Simulation summary

GePt5Zn2 (Pbam) by r²SCAN -> elastic stiffness constant C11 275 GPa, elastic stiffness constant C12 146 GPa, elastic stiffness constant C13 179 GPa, elastic stiffness constant C22 326 GPa, elastic stiffness constant C23 181 GPa, elastic stiffness constant C33 298 GPa
Sc4RhPt5 (C2/m) by r²SCAN -> elastic stiffness constant C11 248 GPa, elastic stiffness constant C12 133 GPa, elastic stiffness constant C13 114 GPa, elastic stiffness constant C22 216 GPa, elastic stiffness constant C23 144 GPa, elastic stiffness constant C33 264 GPa
Al2La8Pd (C2/m) by r²SCAN -> elastic stiffness constant C44 22.8 GPa, elastic stiffness constant C55 9.7 GPa, elastic stiffness constant C66 21.5 GPa, elastic stiffness constant C15 -4.0 GPa, elastic stiffness constant C25 3.1 GPa, elastic stiffness constant C35 -6.4 GPa
AlCu (C2/m) by r²SCAN -> elastic stiffness constant C44 56.6 GPa, elastic stiffness constant C55 50.5 GPa, elastic stiffness constant C66 78.0 GPa, elastic stiffness constant C15 -12.1 GPa, elastic stiffness constant C25 7.7 GPa, elastic stiffness constant C35 -1.4 GPa
Ag3F8Fe (P1) by r²SCAN+U -> elastic stiffness constant C44 9.9 GPa, elastic stiffness constant C55 8.5 GPa, elastic stiffness constant C66 6.5 GPa, elastic stiffness constant C14 0.4 GPa, elastic stiffness constant C15 2.3 GPa, elastic stiffness constant C16 -1.0 GPa
γ-cobalt metavanadate by r²SCAN+U -> elastic stiffness constant C45 -13.6 GPa, elastic stiffness constant C46 6.1 GPa, elastic stiffness constant C56 -3.7 GPa
B2CaRh2 (Fddd) by r²SCAN -> elastic stiffness constant C11 189 GPa, elastic stiffness constant C12 129 GPa, elastic stiffness constant C13 155 GPa, elastic stiffness constant C22 278 GPa, elastic stiffness constant C23 97.3 GPa, elastic stiffness constant C33 232 GPa
Ge2IrPtY (P4/nmm) by r²SCAN -> elastic stiffness constant C11 223 GPa, elastic stiffness constant C12 127 GPa, elastic stiffness constant C13 137 GPa, elastic stiffness constant C33 197 GPa, elastic stiffness constant C44 56.2 GPa, elastic stiffness constant C66 75.9 GPa
Ag2InGaSe4 (I-4) by r²SCAN+rVV10 -> elastic stiffness constant C16 0.6 GPa
C24H22Cu2I2N4 (P-1) by r²SCAN+rVV10 -> elastic stiffness constant C45 4.7 GPa, elastic stiffness constant C46 -0.4 GPa, elastic stiffness constant C56 -0.8 GPa
Al4Au8Y (I4/mmm) by r²SCAN -> elastic stiffness constant C11 190 GPa, elastic stiffness constant C12 95.1 GPa, elastic stiffness constant C13 81.3 GPa, elastic stiffness constant C33 159 GPa, elastic stiffness constant C44 19.4 GPa, elastic stiffness constant C66 42.0 GPa
Mg5SnZn (P4/mmm) by r²SCAN -> elastic stiffness constant C11 81.6 GPa, elastic stiffness constant C12 21.3 GPa, elastic stiffness constant C13 36.0 GPa, elastic stiffness constant C33 69.5 GPa, elastic stiffness constant C44 28.7 GPa, elastic stiffness constant C66 20.6 GPa
Ti2Co4GaAl (P4/mmm) by r²SCAN -> elastic stiffness constant C11 338 GPa, elastic stiffness constant C12 68.8 GPa, elastic stiffness constant C13 119 GPa, elastic stiffness constant C33 285 GPa, elastic stiffness constant C44 140 GPa, elastic stiffness constant C66 101 GPa
Li2SeO4·H2O (P2_1) by r²SCAN -> elastic stiffness constant C11 48.5 GPa, elastic stiffness constant C12 12.4 GPa, elastic stiffness constant C13 17.2 GPa, elastic stiffness constant C22 49.5 GPa, elastic stiffness constant C23 14.6 GPa, elastic stiffness constant C33 51.6 GPa
NiO8S2Sr (R-3) by r²SCAN+U -> elastic stiffness constant C11 145 GPa, elastic stiffness constant C12 44.7 GPa, elastic stiffness constant C13 43.4 GPa, elastic stiffness constant C33 85.8 GPa, elastic stiffness constant C44 47.0 GPa, elastic stiffness constant C14 11.1 GPa
AgCu4Zn8 (I4/mmm) by r²SCAN -> elastic stiffness constant C11 213 GPa, elastic stiffness constant C12 55.0 GPa, elastic stiffness constant C13 67.3 GPa, elastic stiffness constant C33 182 GPa, elastic stiffness constant C44 48.9 GPa, elastic stiffness constant C66 33.9 GPa